Calculated properties

| formula | symmetry | system | functional | remark | result |
|---|---|---|---|---|---|
| TiC | Fm-3m | Cl migration by the interstitial mechanism, at rest Cl takes a site of C and pushes that atom out, under 1 bar of Cl2, as if the solution stayed dilute and no compound formed | PBEsol + harmonic transition-state theory on rescaled r²SCAN geometries and vibrations | not checked against measurements; the lowest interstitial has a host atom off its site, which may take a high barrier to reach; the small cell strains the saddle, raising its energy; a lower path may have been missed | log10 of the permeability in atoms/(m s) (100 °C) -102.2; log10 of the permeability in atoms/(m s) (400 °C) -48.2; log10 of the permeability in atoms/(m s) (800 °C) -23.1 |
| missing Si atom close to the Si₂N₂O/Si(001) heterointerface | - | 0.9 Å inside Si, measured from interface 1, 2 N + 2 Si bonded | HISS | one site in one model; a nearby site is lower; a lower state of another sort isn't counted; includes a wider rearrangement of the stack; the carrier is trapped on other atoms nearby; its rebonding leaves an atom further out short of a bond; not converged with the cell's size; the same calculation in HSE06 missed its lab check | effective correlation energy U (charge -2) 0.04 eV |
| vapor-phase conversion of WOCl₄ and Ga(CH₃)₃ into WO(CH₃)Cl₃ and Ga(CH₃)₂Cl by exchange of ligands | - | - | r²SCAN-D4 on a saddle from the learned potential OrbMol-v2 | not checked against measurements; DFT didn't confirm this saddle | transition-state electronic energy relative to the separated reactants (singlet path, step 1 of 2) -18.3 kJ/mol |
| clean β-Ga₂O₃ (010) surface | - | ordered monolayer of the phosphonic acid C8H19O3P (R-PO(OH)2 → RPO3H* + H*, R = octyl, H* on a surface anion) | rev-vdW-DF2 | not checked against measurements; the uncoated surface has a lower, rebuilt form; a small difference, which magnifies errors; at one density or more, protons moved, so the layer isn't quite the equation's product; at one density or more, includes a rearrangement of the surface | reaction energy per added molecule (on going from 1.46 to 2.91 per nm², negative if favourable) -3.6 eV; reaction energy per added molecule (on going from 2.91 to 4.37 per nm², negative if favourable) -2.7 eV |
| amorphous InGaZnO₄ quenched at 270 K/ps | - | Zn atom (bonded to 4 O; 3.72 Å from the defect) at an O vacancy with one H 4.0 Å away (charge -1; as H on metal; the missing O was bonded to 2 In and 1 Ga; the metals nearest to the vacant site are Zn at 1.7 Å, In at 2.0 Å, In at 2.5 Å, Zn at 3.0 Å and Ga at 3.5 Å) | HSE06 on r²SCAN geometries | such values missed their lab check; a learned potential made the glass; it may ionize in a larger cell; metals trap two of the electrons, and in HSE06 such forms are almost never as stable as charge +1 | quadrupole coupling C_Q of ⁶⁷Zn -20.0 MHz |
| the gas-phase ligand exchange Ti(CH3)Cl3 + Zn(C2H5)2 → Ti(C2H5)(CH3)Cl2 + Zn(C2H5)Cl | - | - | PBE0-D3(BJ)//ωB97X-D3(BJ) | not checked against measurements | reaction enthalpy at 298 K 3.8 kJ/mol |
| decomposition of surface-bound HCHO to surface-bound HCO and H on Ir(111) with 7.8 coadsorbed CO per nm² | - | simulation cell of 1.03 nm² in the surface plane | harmonic transition-state theory on RPBE//rev-vdW-DF2 | the layer rearranges into a higher form than its reference, and a lower one may exist; the saddle is mainly another motion than the bond's breaking | log10 of the backward rate constant in s⁻¹ (300 °C, per site at unit coverages) 5.9 |
| oxygen vacancy with an added fluorine atom near the interface of amorphous SiO₂ deposited on monolayer MoS₂ | - | 1.8 angstroms inside the SiO₂ (amorphous) from interface 1 | HSE06+D3(BJ) | one site in one model; this method missed its lab check | isotropic Si-29 hyperfine coupling of the atom with the most spin (charge state 0) -1047.8 MHz |
| amorphous gallium-zinc oxide (1:2 Ga:Zn) | - | O atom (bonded to 4 Zn; 3.31 Å from the defect) at an O vacancy holding one H (charge +1; as H on metal; the missing O was bonded to 1 Ga and 2 Zn; nearest metals Ga at 1.8 Å, Zn at 1.9 Å, Zn at 2.4 Å, Zn at 3.3 Å and Zn at 3.4 Å) | r2SCAN meta-GGA | such values missed their lab check; a learned potential made the glass | quadrupole coupling C_Q of ¹⁷O -1.80 MHz; field-gradient asymmetry η 0.58 |
| α-cristobalite SiO2(101) with 4.9 single silanols per nm² | - | C atom (in C8H24GeO2SbSi2; bonded to 3 H and O; one of 2 alike) of the adsorbed product of the step O-Ge(OMe)3* + Sb(SiMe3)3 → O-Ge(OMe)2(Sb(SiMe3)2)* + SiMe3(OMe) (earlier: Ge(OMe)4 binds at O-H and loses OMe as MeOH), coverage 0.61 per nm² | PBEsol ΔSCF on r²SCAN+rVV10 geometries | not checked against measurements; the product may have lower forms; less sure, as electrons probably drifted into a level that the hole pulls down | core-level C 1s binding-energy shift (relative to C bonded to 3 H and O in gaseous Ge(OMe)4) -0.29 eV |
| wurtzite GaN | P63mc | B on Ga's site next to interstitial F, charge 0, spin 1/2, about Cs symmetry, nucleus: F with 1 B at 1.38 Å, part of the defect, 2.0 Å from the atom with the most spin | r²SCAN on HSE06 geometries | in a test radical the isotropic part was over 25% off the all-electron value | isotropic ¹⁹F hyperfine coupling a 988 MHz; axial ¹⁹F hyperfine coupling b (A∥ = a + 2b) 106 MHz |
| amorphous indium-gallium oxide (1:2 In:Ga) | - | Ga atom (bonded to 4 O at 1.84 to 1.90 Å) (the higher in coupling of 2 such), melt-quench model no. 4, without defects | LAK on r²SCAN geometries | such values missed their lab check; a learned potential made the glass | quadrupole coupling C_Q of ⁷¹Ga 17.3 MHz |
| a-Si₃N₄ (4.3 F nm⁻², 4.3 NH nm⁻²) | - | etch step (*N)2(*NH)SiF + CHF3(g) → (*N)2SiF2 + *NH(CHF2) (CHF3 breaking the Si-N back bond (to *NH)), site: Si, initial bonds: F 1.59 Å, N 1.69 Å, N 1.80 Å, N 1.84 Å, bond broken: 1.69 Å, cell area: 1.16 nm² | r²SCAN+rVV10 | one patch of a glass that a learned potential made; one site of one small amorphous model; the surface is metastable, as it has a lower form | highest occupied level of the slab (before the step, relative to vacuum) -6.24 eV; lowest unoccupied level of the slab (before the step, relative to vacuum) -2.20 eV |
| (0001)-oriented α-Al₂O₃ with a hydroxylated surface (15.3 bridging OH sites/nm²) | - | band of the bend of CH bonded to two C and Ru (the 4th highest in wavenumber of 5 such; 2 modes per cell) at the reacting site after the step O-H* + Ru(EtCp)2 → O-Ru(EtCp)* + EtCpH, lateral cell size 1.4 nm² | rev-vdW-DF2 | such values missed their lab check in r2SCAN+rVV10; the product may have lower forms | harmonic wavenumber (intensity-weighted mean) 869 cm-1 |
| reaction HI* → H* + I* on Si-terminated PtSi(011) (axes b < a < c) precovered with 6.3 I per nm² | - | simulation cell of 1.58 nm² in the surface plane | r²SCAN+rVV10//rev-vdW-DF2 | the same calculation in rev-vdW-DF2 missed its lab check on clean surfaces' barriers; the surface itself rearranges; the clean surface's value is doubtful | energy of the transition state less that on the clean surface, both relative to the gas 0.88 eV |
| bare Cu2O(111) | - | Hf atom (bonded to 3 N and 5 C, and to O of the surface) of intact adsorbed HfCp(NMe2)3, coverage 0.81 per nm² | r²SCAN ΔSCF on r²SCAN+rVV10 geometries | not checked against measurements; another termination may be more stable; the surface is metastable, as it has a lower form; partly dissociated, with a bond stretched by over 18%; less sure, as electrons probably drifted into a level that the hole pulls down; less sure for a transition metal in a compound | core-level Hf 4f7/2 binding-energy shift (relative to Hf bonded to 3 N and 5 C in gaseous HfCp(NMe2)3) 0.83 eV; final-state (screening) part of the Hf 4f7/2 shift (relative to Hf bonded to 3 N and 5 C in gaseous HfCp(NMe2)3) -1.44 eV |
| CH₂CHCH(CH₂)O + O → CH₂CCH(CH₂)O + OH reaction with all species adsorbed on Rh(100) | - | - | RPBE//rev-vdW-DF2 | not checked against measurements | reaction energy (each species adsorbed separately) 0.16 eV |
| three-pulse thermal ALD process for Ni₂Al₃ with Ni(PF₃)₄ first, AlCl₃ second and H₂ third on Al-terminated Ni₂Al₃(101̄1) | - | doses: 10 Pa for 2 s then 100 Pa for 10 s then 100 Pa for 10 s, with 5 s purges | a mean-field microkinetic model on RPBE//rev-vdW-DF2 (worse than guessing on published processes) | this model missed its lab check; no growth of Ni2Al3; that may be false, as this functional puts deposition too far uphill; not yet steady | net Al growth per cycle (300 °C) -0.024 atoms/nm²; net Ni growth per cycle (300 °C) -0.015 atoms/nm² |
| monoclinic HfO₂ | - | Hᵢ-W_Hf complex, charge 0, C1 symmetry, local vibrational mode: the highest of 3, mainly a stretch of W-H | PBEsol at r²SCAN's lattice | - | harmonic wavenumber 2043 cm-1 |
| amorphous indium gallium zinc oxide with an atomic ratio of In:Ga:Zn = 3:1:2 | - | In atom (with a share of the trapped electrons; neighbours O at 2.08, 2.09, 2.14 and 2.14 Å; H at 1.98 Å; nearest metal Zn at 3.11 Å; 1.98 Å from the defect) at an O vacancy with one H 3.3 Å away (charge -1; as H on metal; the missing O was bonded to 3 In and 1 Zn; the metals nearest to the vacant site are In at 1.7 Å, In at 2.1 Å, In at 2.5 Å, In at 2.7 Å and Zn at 3.7 Å) | r2SCAN meta-GGA | not checked against measurements; a learned potential made the glass; it may ionize in a larger cell; metals trap two of the electrons, and in HSE06 such forms are almost never as stable as charge +1; without the cell's charged background, about 0.2 eV higher per unit of positive charge; with the core hole its sign may differ | initial-state In 1s binding-energy shift (relative to its element's mean in the defect-free film) -0.17 eV; initial-state In 1s binding-energy shift (relative to the same atom without the defect) 0.31 eV |
| (111)-oriented bixbyite Y₂O₃ with a clean surface | - | top Y atom (originally bonded to 5 O) carrying 3 Cl and 1 DME (the surface has 3 H on its O atoms; DME = 1,2-dimethoxyethane), lateral cell area of 1.94 nm² | r²SCAN+rVV10 | a state may be metastable | Bader charge of the Y atom 2.19 e; total Bader charge of the ligands -2.44 e; outward displacement of the Y atom 0.79 Å; length of the Y atom's shortest bond to the surface 2.16 Å; number of the Y atom's remaining bonds to the surface 3 |
| bare Cu(111) | - | C atom (bonded to 3 H and C; one of 6 alike) of intact adsorbed W(NtBu)2(NMe2)2, coverage 0.67 per nm² | PBEsol ΔSCF on r²SCAN+rVV10 geometries | not checked against measurements; the hole is probably overscreened in this small cell; a charge-transfer final state, so the main line may lie higher | core-level C 1s binding-energy shift (relative to C bonded to 3 H and C in gaseous W(NtBu)2(NMe2)2, after adding the adsorbate-free surface's work function) 0.21 eV |
| zinc-blende ZnS | F-43m | S on Zn's site, net spin 1 μB at charge +1 and 0 μB at charge 0 | r2SCAN meta-GGA | other motions may carry the capture; the carrier changes its orbital on the way; one vibration describes it poorly; from an extrapolated curve; such barriers missed their lab check, and real ones can be far lower | Marcus capture barrier (electron capture at charge +1) 1.53 eV |
| HfF₄(g) + 4/3 Si₃H₈(g) → HfSi₂(s) + 2 SiF₂(g) + 16/3 H₂(g) | - | - | optB88-vdW//rev-vdW-DF2 | this method missed its lab check, putting depositions too far uphill | electronic reaction energy 2.25 eV; reaction free energy with each gas at 1 bar (200 °C) -0.60 eV; reaction free energy with each gas at 1 bar (300 °C) -1.14 eV; reaction free energy with each gas at 1 bar (400 °C) -1.67 eV |
| SiC | P63mc | Cl on C's site at the Si core of the basal 30° Shockley partial, 4H polytype, Burgers vector 1/3⟨1-100⟩, line along ⟨11-20⟩, glide plane (0001), core structure: glide set, with its core atoms paired along the line, one defect per 12.3 Å of line | r2SCAN meta-GGA | this method missed its lab check in Si | binding energy to the dislocation (positive if they attract, Fermi level 0.44 eV above the valence band) 1.01 eV; binding energy to the dislocation (positive if they attract, Fermi level 2.44 eV above the valence band) 1.42 eV |
| gas-phase reaction of (acac)Ir(cod) with SiH₂Cl₂ to form Ir(SiHCl₂)(cod) and enolic acetylacetone | - | Hacac: acetylacetone (enol), acac: acetylacetonate, cod: 1,5-cyclooctadiene | r²SCAN-D4//ωB97X-D3(BJ) | not checked against measurements; an atom bridges the metal and another atom in the product | reaction enthalpy at 298 K 101.7 kJ/mol |
| vacancy on the Si site near the SiO₂-on-4H-SiC(112̄0) interface | - | 4-fold C-coordinated site in 4H-SiC, 2.3 Å away from interface 1 | HISS | one site in one model; shallow levels aren't counted; the defect moves or rebonds away from this site; its rebonding leaves an atom further out short of a bond; a broken-symmetry spin state | stable charge with the Fermi level at the VBM of 4H-SiC 2 e; stable charge with the Fermi level at the CBM of 4H-SiC -3 e |
| cubic RuSi | Pm3̄m | Fe_Ru center, Δμ_i ≤ 0 and vacancy E_f ≥ 0 as the only bounds on the rich limits, no limits from other compounds | optB86b-vdW on r²SCAN geometries | not checked against measurements | solution energy (Ru-rich, Fe from bulk Fe) -0.01 eV; solution energy (Si-rich, Fe from bulk Fe) -0.61 eV |
| P21/c HfO₂ with 6.25% of the cations replaced by Er, charge-balanced by O vacancies at 1.56% site concentration | - | lattice-matched to the polar phase's (001) plane under 0% biaxial strain, own minimum-energy orientation, cation disorder from a single Hf₃₀Er₂O₆₃ SQS | DFT-LDA | not checked against measurements | energy relative to the polar Pca21 film -31.4 meV per formula unit |
| amorphous indium gallium zinc oxide with an atomic ratio of In:Ga:Zn = 10:1:1 | - | In atom (with a share of the trapped electrons; neighbours O at 2.14, 2.15, 2.17 and 2.30 Å; nearest metal In at 3.00 Å; 1.72 Å from the defect) at an O vacancy (charge 0; the missing O was bonded to 4 In; nearest metals In at 1.7 Å, In at 2.0 Å, In at 2.5 Å, In at 2.9 Å and Zn at 3.7 Å) | LAK on r²SCAN geometries | such values missed their lab check, which had only other elements; a learned potential made the glass | quadrupole coupling C_Q of ¹¹⁵In 117 MHz; field-gradient asymmetry η 0.71 |
| hexagonal VSi₂ | P6₂22 | Bᵢ center, B₂H₆ and H₂ partial pressures of 1 bar each, compound formation neglected | PBEsol on rescaled r²SCAN geometries | not checked against measurements; beyond the dilute limit, so only a formal value | log10 of the solubility in B atoms per host atom (800 °C) -1.1 |
| Br-precovered Mo(321) (6.3 Br per nm²) with adsorbed CH₂OH | - | simulation cell of 1.11 nm² in the surface plane | rev-vdW-DF2 | the layer rearranges into a higher form than its reference, and a lower one may exist | shortest bond from adsorbate C to surface Mo 2.34 Å; shortest bond from adsorbate O to surface Mo 2.20 Å; longest C-H bond length within the adsorbate 1.11 Å; C-O bond length within the adsorbate 1.46 Å; O-H bond length within the adsorbate 0.99 Å |